formula; system; theory; remark; work of cleaving inside the CuAl2, leaving its interfacial layer attached [J/m²]
the coincidence interface of Al-terminated θ-CuAl2(001) with TiN(001); matched at 1:4 surface cells, rotated by 0°, TiN strained by 0.3% and 0.3%; r2SCAN+rVV10; "not checked against measurements; an idealized interface"; 2.92